First-principles data

Formula	Symmetry	Theory	Result
AgCuS	Pnma, No. 62	DFT (r2SCAN)	me*[100] 0.80 m0; electron mass parallel to the c-axis 1.3 m0; me*[010] 1.4 m0
Ti2VRu	P4/mmm, No. 123	DFT (r2SCAN)	avg. Bader vol. (Ti) 10.7 Å³; avg. Bader vol. (V) 15.4 Å³; avg. Bader vol. (Ru) 23.6 Å³